With r2SCAN+rVV10, we obtain for trigonal PbZrCl2 (P-3m1, No. 164) a formation energy of -1.5 eV/atom.

Calculations on scacchite (manganous chloride) with HSE06 hybrid DFT yield a computed band gap of 5.1 eV.